DFT results

Calculations on the Pu-Ga compound PuGa [P4/mmm] with WC (remark: not the ground state; doubtful: it includes the strain energy of another functional's geometry) yield a relative energy vs. the I4/mmm polymorph of 12.63 meV per atom. Calculations on CaO2 (calcium oxide) [I41/amd] with DFT-LDA yield a relative energy vs. the I4/mmm polymorph of 725.0 meV per atom. With AM05, we obtain for the Ag-Cu compound Ag2Cu5 [R-3m] (remark: doubtful: it includes the strain energy of another functional's geometry) a relative energy vs. the I4/mmm polymorph of 40.97 meV per atom. Calculations on GaSe (gallium selenide) [Fm-3m] with RPA@r2SCAN yield a relative energy vs. the I4/mmm polymorph of 58.93 meV per atom. Calculations on SnSe (tin selenide) [P63/mmc] with WC (remark: doubtful: it includes the strain energy of another functional's geometry) yield a relative energy vs. the I4/mmm polymorph of 11.55 meV per atom. With DFT-LDA, we obtain for HgF (mercury fluoride) [P63mc] (remark: doubtful: it includes the strain energy of another functional's geometry) a relative energy vs. the I4/mmm polymorph of 295.2 meV per atom. Calculations on the Ir-Au compound Ir3Au [P4/mmm] with DFT-LDA (remark: doubtful: it includes the strain energy of another functional's geometry) yield a relative energy vs. the I4/mmm polymorph of -152.7 meV per atom. Calculations on the Mg-Zr-Cu compound Mg2ZrCu [P4/mmm] with TM (remark: doubtful: it includes the strain energy of another functional's geometry) yield a relative energy vs. the I4/mmm polymorph of 98.55 meV per atom.